Formula, Symmetry, Theory, ε(0), lab value
RbHClF, Ima2, r2SCAN meta-GGA, 6.1, -
SrTa4O11, P6322, r2SCAN meta-GGA, 39.9, -
LiRaF3, Pm-3m, HSE06 hybrid DFT, 15.9, -
Ba2NiZrO6, Fm-3m, r2SCAN meta-GGA, 32.0, -
CuAu-I Ga0.5Al0.5As, -, r²SCAN+rVV10, 11.6, -
Cs3AgO, R-3, r2SCAN meta-GGA, 9.1, -
anhydrite (CaSO4), Cmcm, r2SCAN meta-GGA, 6.6, static permittivity 5.6
Sc(SCN)Cl2, Pmc21, r²SCAN+rVV10, 7.6, -
SiO2, Cc, r²SCAN+rVV10, 3.9, "SiO2 (amorphous, vitreous silica): static permittivity 3.8 (293 K)"
Zn2SiO4, I-42m, r2SCAN meta-GGA, 6.5, "Zn2SiO4 (willemite, R-3): static permittivity 6.5 (ceramic, microwave frequency, up to 97% dense, sintered at 1340 C)"
Na2ZnGeO4, Pc, r2SCAN meta-GGA, 6.1, -
ordered Hg0.5Cd0.5S2C2N2, I-4, r2SCAN meta-GGA, 6.7, -
CsTiF5, P4/m, r2SCAN meta-GGA, 12.7, -
CdIr2Te4, Fd-3m, r²SCAN+rVV10, 15.4, -
Na4Al3Ge3O12Cl, P-43n, r2SCAN meta-GGA, 5.0, -
Na2TeO4, P2/c, r2SCAN meta-GGA, 7.4, -
LiGaBr4, Cmcm, r2SCAN meta-GGA, 9.1, -
Rb2Cd2W3O12, R3, r2SCAN meta-GGA, 6.8, -
VReO6, P1, r2SCAN meta-GGA, 45.8, -
Be(OH)F, Cc, r2SCAN meta-GGA, 3.9, -
LiCuZrS3, Cm, r²SCAN+rVV10, 21.2, -
SrMgH4, Cmc21, HSE06 hybrid DFT, 12.6, -
KAsBr6, R-3, r²SCAN+rVV10, 14.4, -
NaSbTe2, R-3m, r²SCAN+rVV10, 64.9, -
KNaCl2, P4/mmm, r²SCAN+rVV10, 8.8, -
Cd(HCO2)(OH), Pmn21, r2SCAN meta-GGA, 6.8, -
ordered Rb0.5Li0.5Br, Cmc21, r2SCAN meta-GGA, 8.1, -
KAcO2, C2/c, r2SCAN meta-GGA, 19.8, -
CsNbB2O6, Pmn21, r2SCAN meta-GGA, 9.6, -
RbVMoO6, Cc, r2SCAN meta-GGA, 31.4, -
Pb2HgO2F2, C2/m, r²SCAN+rVV10, 26.9, -
KSrF3, R3c, r2SCAN meta-GGA, 5.8, -